SnMg₃SSe₃ (No. 8) by optB86b-vdW → onset energy of strong light absorption (abs. coeff. 10/μm) 2.134 eV, spectral reflectance at 589 nm 38.65 %, refractive index at 589 nm 4.251, 589 nm extinction coefficient 0.382, refractive index at 193 nm 2.013, 193 nm extinction coefficient 1.983